{"compound": "SiCl4* → SiCl3* + Cl* over Si-terminated TaSi2(10-12) in the presence of 3.9 N(CH3)2 per nm²", "system": "surface cell area 1.53 nm²", "method": "harmonic transition-state theory on optB88-vdW//rev-vdW-DF2", "remark": "the same calculation in rev-vdW-DF2 missed its lab check on clean surfaces' barriers; the barrier may be too low, as DFT didn't follow the whole path; may be too fast, as any rise to the separated fragments isn't counted", "lg(k_fwd/s⁻¹) at 200 °C": 1.0, "lg(k_fwd/s⁻¹) at 300 °C": 3.1, "lg(k_fwd/s⁻¹) at 400 °C": 4.6, "base-10 logarithm of the reaction probability per incident gas molecule at 300 °C, if not blocked by the layer": -8.3}
{"compound": "formation of Rh(CO)2* and Cl* from RhCl(CO)2* on the Al/Rh-terminated RhAl(110) slab with CH3 preadsorbed at a surface density of 5.9 nm⁻²", "system": "surface cell area 1.01 nm²", "method": "harmonic transition-state theory on optB88-vdW//rev-vdW-DF2", "remark": "the same calculation in rev-vdW-DF2 missed its lab check on clean surfaces' barriers; it may split as it lands; no saddle, as the path falls straight to the products; may be too fast, as any rise to the separated fragments isn't counted", "lg(k_fwd/s⁻¹) at 200 °C": 13.0, "lg(k_fwd/s⁻¹) at 300 °C": 13.1, "lg(k_fwd/s⁻¹) at 400 °C": 13.1}
{"compound": "decomposition of surface-bound HCOOH to surface-bound HCOO and H on Rh(111) with 9.9 coadsorbed F atoms per nm²", "system": "surface cell area 1.01 nm²", "method": "harmonic transition-state theory on optB88-vdW//rev-vdW-DF2", "remark": "the same calculation in rev-vdW-DF2 missed its lab check on clean surfaces' barriers; the barrier may be too high, as the path starts above the reactants' lowest state", "lg(k_fwd/s⁻¹) at 200 °C": -2.6, "lg(k_fwd/s⁻¹) at 300 °C": 0.1, "lg(k_fwd/s⁻¹) at 400 °C": 2.0, "common logarithm of the rate constant of the back reaction in s⁻¹ per site, at 300 °C and unit coverages": 4.4}
{"compound": "the reaction CH3C(CH2)N* → CH3C(CH)N* + H* on Al/Cu-terminated θ-CuAl2(101)", "method": "harmonic transition-state theory on r²SCAN+rVV10//rev-vdW-DF2", "remark": "the same calculation in rev-vdW-DF2 missed its lab check on barriers; the surface itself rearranges", "lg(k_fwd/s⁻¹) at 200 °C": 2.5, "lg(k_fwd/s⁻¹) at 300 °C": 4.3, "lg(k_fwd/s⁻¹) at 400 °C": 5.6, "common logarithm of the rate constant of the back reaction in s⁻¹ per site, at 300 °C and unit coverages": 2.0}
{"compound": "transfer of a CH3CH(CH2)CH3 ligand from adsorbed Al(CH3CH(CH2)CH3)2(Cp) to the Al-terminated RuAl(100) surface, leaving Al(CH3CH(CH2)CH3)(Cp)*", "method": "harmonic transition-state theory on r²SCAN+rVV10//rev-vdW-DF2", "remark": "the same calculation in rev-vdW-DF2 missed its lab check on barriers; an adsorbate's ring lies on the surface, and has nearly left its metal", "lg(k_fwd/s⁻¹) at 200 °C": 4.0, "lg(k_fwd/s⁻¹) at 300 °C": 5.6, "lg(k_fwd/s⁻¹) at 400 °C": 6.6}
{"compound": "reaction Al(C2H5)* → Al* + C2H5* on Al-terminated D023-ZrAl3(110)", "method": "harmonic transition-state theory on r²SCAN+rVV10//rev-vdW-DF2", "remark": "the same calculation in rev-vdW-DF2 missed its lab check on barriers", "lg(k_fwd/s⁻¹) at 200 °C": 3.7, "lg(k_fwd/s⁻¹) at 300 °C": 5.2, "lg(k_fwd/s⁻¹) at 400 °C": 6.3, "common logarithm of the rate constant of the back reaction in s⁻¹ per site, at 300 °C and unit coverages": 6.8}
{"compound": "iPr-amd ligand loss from adsorbed Al(iPr-amd)Cl2, giving AlCl2* + iPr-amd* on Al-terminated Ni2Al3(10-11)", "system": "iPr-amd: N,N'-diisopropylacetamidinate", "method": "harmonic transition-state theory on rev-vdW-DF2", "remark": "this method missed its lab check on barriers", "lg(k_fwd/s⁻¹) at 200 °C": 6.4, "lg(k_fwd/s⁻¹) at 300 °C": 7.8, "lg(k_fwd/s⁻¹) at 400 °C": 8.7, "common logarithm of the rate constant of the back reaction in s⁻¹ per site, at 300 °C and unit coverages": 1.6, "log10 of the reaction probability per gas-surface collision at 300 °C": 0.0}
{"compound": "SiHCl3* → SiCl3* + H* over Si-terminated NbSi2(10-12) in the presence of 3.9 N(CH3)2 per nm²", "system": "surface cell area 1.53 nm²", "method": "harmonic transition-state theory on rev-vdW-DF2", "remark": "this method missed its lab check on clean surfaces' barriers; the surface itself rearranges; the barrier may be too low, as DFT didn't follow the whole path; may be too fast, as any rise to the separated fragments isn't counted", "lg(k_fwd/s⁻¹) at 200 °C": 4.1, "lg(k_fwd/s⁻¹) at 300 °C": 5.5, "lg(k_fwd/s⁻¹) at 400 °C": 6.6, "base-10 logarithm of the reaction probability per incident gas molecule at 300 °C, if not blocked by the layer": -7.3}
{"compound": "CH3C(CH2)N(ads) → CH3CN(ads) + CH2(ads) on CoSi2(111) (Si termination, N precoverage 5.4 nm⁻²)", "system": "surface cell area 1.12 nm²", "method": "harmonic transition-state theory on rev-vdW-DF2", "remark": "this method missed its lab check on clean surfaces' barriers; the surface itself rearranges; the layer has a lower arrangement that the search missed; the barrier may be too high, as the path starts above the reactants' lowest state; may include a further rebuilding of the surface; the layer is metastable", "lg(k_fwd/s⁻¹) at 200 °C": -14.1, "lg(k_fwd/s⁻¹) at 300 °C": -9.3, "lg(k_fwd/s⁻¹) at 400 °C": -5.9}
{"compound": "the reaction SiH3Cl* → SiH3* + Cl* on Co/Si-terminated CoSi(100) precovered with 8.5 Cl per nm²", "system": "1.17 nm² cell", "method": "harmonic transition-state theory on RPBE//rev-vdW-DF2", "remark": "the surface itself rearranges; an adsorbed state may be short-lived; the saddle has no imaginary mode on a rigid slab; the layer rearranges into a higher form than its reference, and a lower one may exist; the reactant is unbound in this method, so this means little", "lg(k_fwd/s⁻¹) at 200 °C": -39.8, "lg(k_fwd/s⁻¹) at 300 °C": -31.1, "lg(k_fwd/s⁻¹) at 400 °C": -24.9}
{"compound": "O split-off from surface-bound IrO(chd) on Ir(211), leaving Ir(chd)* and O*", "system": "chd: 1,3-cyclohexadiene", "method": "harmonic transition-state theory on RPBE//rev-vdW-DF2", "remark": "an adsorbate's ring lies on the surface, and has nearly left its metal; the saddle has no imaginary mode on a rigid slab", "lg(k_fwd/s⁻¹) at 200 °C": 8.7, "lg(k_fwd/s⁻¹) at 300 °C": 9.4, "lg(k_fwd/s⁻¹) at 400 °C": 9.9}
{"compound": "reaction Ru(EtCp)(dmpd)* + O* → Ru(dmpd)* + cyclo[C(CH2CH3)CHCH(O)CHCH]* on Ru(10-11)", "system": "dmpd: 2,4-dimethylpentadienyl", "method": "harmonic transition-state theory on rev-vdW-DF2", "remark": "this method missed its lab check on barriers; only an estimate, as no saddle converged", "common logarithm of the rate constant of the forward reaction in s⁻¹ per site, at 200 °C and unit coverages": -2.1, "common logarithm of the rate constant of the forward reaction in s⁻¹ per site, at 300 °C and unit coverages": 0.6, "common logarithm of the rate constant of the forward reaction in s⁻¹ per site, at 400 °C and unit coverages": 2.5, "common logarithm of the rate constant of the back reaction in s⁻¹ per site, at 300 °C and unit coverages": -18.0}
{"compound": "decomposition of surface-bound Si2H6 to surface-bound SiH3SiH2 and H on Mo(321) with 10.8 coadsorbed F atoms per nm²", "system": "surface cell area 1.11 nm²", "method": "harmonic transition-state theory on rev-vdW-DF2", "remark": "this method missed its lab check on clean surfaces' barriers; an adsorbate has partly split; an adsorbed state may be short-lived; it may split as it lands; the saddle is mainly another motion than the bond's breaking", "lg(k_fwd/s⁻¹) at 200 °C": 12.8, "lg(k_fwd/s⁻¹) at 300 °C": 12.9, "lg(k_fwd/s⁻¹) at 400 °C": 13.0}
{"compound": "reaction Cu(Me-amd)* + H* → Cu* + HMe-amd* on Al/Cu-terminated η2-CuAl(001) (axes b < c < a)", "system": "HMe-amd: N,N'-dimethylacetamidine, Me-amd: N,N'-dimethylacetamidinate", "method": "harmonic transition-state theory on rev-vdW-DF2", "remark": "this method missed its lab check on barriers; the saddle is only one stage's, and another may be higher; DFT didn't follow the whole path", "common logarithm of the rate constant of the forward reaction in s⁻¹ per site, at 200 °C and unit coverages": -3.3, "common logarithm of the rate constant of the forward reaction in s⁻¹ per site, at 300 °C and unit coverages": -0.6, "common logarithm of the rate constant of the forward reaction in s⁻¹ per site, at 400 °C and unit coverages": 1.3, "common logarithm of the rate constant of the back reaction in s⁻¹ per site, at 300 °C and unit coverages": 2.3}
{"compound": "SiH3Cl(ads) → SiH3(ads) + Cl(ads) over O-precovered (13.4 per nm²) Ru/Si-terminated RuSi(110) of the CsCl type", "system": "surface cell area 0.97 nm²", "method": "harmonic transition-state theory on r²SCAN+rVV10//rev-vdW-DF2", "remark": "the same calculation in rev-vdW-DF2 missed its lab check on clean surfaces' barriers; the surface itself rearranges; the layer rearranges into a lower form than its reference; it may split as it lands; the layer has a lower arrangement that the search missed; the barrier may be too high, as the path starts above the reactants' lowest state; counts from the reactant's rearranged layer; the top may be too high, as its layer is in a higher form than the reactant's; may include a further rebuilding of the surface", "lg(k_fwd/s⁻¹) at 200 °C": -14.4, "lg(k_fwd/s⁻¹) at 300 °C": -9.9, "lg(k_fwd/s⁻¹) at 400 °C": -6.8}
{"compound": "PtF6* → PtF5* + F* elementary reaction on Si-terminated PtSi ((011) facet, axes b < a < c) with an Pt precoverage of 17.7 per nm²", "system": "surface cell area 1.58 nm²", "method": "harmonic transition-state theory on optB88-vdW//rev-vdW-DF2", "remark": "the same calculation in rev-vdW-DF2 missed its lab check on clean surfaces' barriers; may be too fast, as any rise to the separated fragments isn't counted", "lg(k_fwd/s⁻¹) at 200 °C": 4.1, "lg(k_fwd/s⁻¹) at 300 °C": 5.6, "lg(k_fwd/s⁻¹) at 400 °C": 6.6, "log10 of the reaction probability per gas-surface collision at 300 °C": 0.0}
{"compound": "reaction Ta((CH3)3CN)* → Ta* + (CH3)3CN* on Al-terminated Al3Ta(110) precovered with 17.2 Al per nm²", "system": "surface cell area 1.4 nm²", "method": "harmonic transition-state theory on r²SCAN+rVV10//rev-vdW-DF2", "remark": "the same calculation in rev-vdW-DF2 missed its lab check on clean surfaces' barriers; the surface itself rearranges; the layer rearranges into a higher form than its reference, and a lower one may exist; an adsorbed state may be short-lived; the barrier may be far too high, as the path may not begin at the reactant's lowest pose; a lower path, on which other bonds change too, may exist; only an estimate, as no saddle converged", "lg(k_fwd/s⁻¹) at 200 °C": -10.6, "lg(k_fwd/s⁻¹) at 300 °C": -6.4, "lg(k_fwd/s⁻¹) at 400 °C": -3.3}
{"compound": "reaction Rh(CH2CHCH2)(CO)2* → Rh(CO)2* + CH2CHCH2* on Si-terminated MnP-type RhSi(011) (axes b < a < c) precovered with 20.2 Rh per nm²", "system": "surface cell area 1.58 nm²", "method": "harmonic transition-state theory on rev-vdW-DF2", "remark": "this method missed its lab check on clean surfaces' barriers; an adsorbed state may be short-lived; it may split as it lands; the surface itself rearranges; may be too fast, as any rise to the separated fragments isn't counted", "lg(k_fwd/s⁻¹) at 200 °C": 11.8, "lg(k_fwd/s⁻¹) at 300 °C": 12.2, "lg(k_fwd/s⁻¹) at 400 °C": 12.5}
{"compound": "reaction Hf(cyclo[CCHCHCHCH])Cp(NH)Cl* → Hf(cyclo[CCHCHCHCH])CpCl* + NH* on Hf/N-terminated HfN(100)", "method": "harmonic transition-state theory on RPBE//rev-vdW-DF2", "lg(k_fwd/s⁻¹) at 200 °C": -7.1, "lg(k_fwd/s⁻¹) at 300 °C": -3.6, "lg(k_fwd/s⁻¹) at 400 °C": -1.2, "common logarithm of the rate constant of the back reaction in s⁻¹ per site, at 300 °C and unit coverages": 6.5}
{"compound": "reaction Ti(N(CH3)2)3(Cp)* → Ti(N(CH3)2)2(Cp)* + N(CH3)2* on Si-terminated C54-TiSi2(111) precovered with 13.2 H per nm²", "system": "surface cell area 1.82 nm²", "method": "harmonic transition-state theory on rev-vdW-DF2", "remark": "this method missed its lab check on clean surfaces' barriers; the surface itself rearranges; the layer rearranges into a lower form than its reference; counts from the reactant's rearranged layer; the top may be too high, as its layer is in a higher form than the reactant's; the search may have missed a lower arrangement of the layer; may include a further rebuilding of the surface; may be too fast, as any rise to the separated fragments isn't counted", "lg(k_fwd/s⁻¹) at 200 °C": -0.2, "lg(k_fwd/s⁻¹) at 300 °C": 1.9, "lg(k_fwd/s⁻¹) at 400 °C": 3.3}
{"compound": "surface step H2* + I* → HI* + H* over Si-terminated Mo5Si3(110)", "method": "harmonic transition-state theory on RPBE//rev-vdW-DF2", "common logarithm of the rate constant of the forward reaction in s⁻¹ per site, at 200 °C and unit coverages": -5.3, "common logarithm of the rate constant of the forward reaction in s⁻¹ per site, at 300 °C and unit coverages": -2.8, "common logarithm of the rate constant of the forward reaction in s⁻¹ per site, at 400 °C and unit coverages": -0.9, "common logarithm of the rate constant of the back reaction in s⁻¹ per site, at 300 °C and unit coverages": 10.2}
{"compound": "CH3C(C)O* → CH3CO* + C* on Pt(111)", "method": "harmonic transition-state theory on rev-vdW-DF2", "remark": "this method missed its lab check on barriers", "lg(k_fwd/s⁻¹) at 200 °C": 2.1, "lg(k_fwd/s⁻¹) at 300 °C": 4.0, "lg(k_fwd/s⁻¹) at 400 °C": 5.3, "common logarithm of the rate constant of the back reaction in s⁻¹ per site, at 300 °C and unit coverages": 4.4}
{"compound": "reaction TiF4* → TiF3* + F* on Al-terminated γ-TiAl(110) precovered with 17.5 Al per nm²", "system": "surface cell area 1.37 nm²", "method": "harmonic transition-state theory on RPBE//rev-vdW-DF2", "remark": "the saddle has no imaginary mode on a rigid slab; may be too fast, as any rise to the separated fragments isn't counted", "lg(k_fwd/s⁻¹) at 200 °C": 7.9, "lg(k_fwd/s⁻¹) at 300 °C": 8.9, "lg(k_fwd/s⁻¹) at 400 °C": 9.6, "log10 of the reaction probability per gas-surface collision at 300 °C": -4.6}
{"compound": "the reaction AlCl3* → AlCl2* + Cl* on Al/Ni-terminated NiAl(110) precovered with 2.4 dmap per nm²", "system": "1.64 nm² cell, dmap: 1-dimethylamino-2-propoxide", "method": "harmonic transition-state theory on rev-vdW-DF2", "remark": "this method missed its lab check on clean surfaces' barriers; the layer has a lower arrangement that the search missed; the saddle has no imaginary mode on a rigid slab; the layer rearranges into a higher form than its reference, and a lower one may exist; may be too fast, as any rise to the separated fragments isn't counted", "lg(k_fwd/s⁻¹) at 200 °C": 11.9, "lg(k_fwd/s⁻¹) at 300 °C": 12.0, "lg(k_fwd/s⁻¹) at 400 °C": 12.1}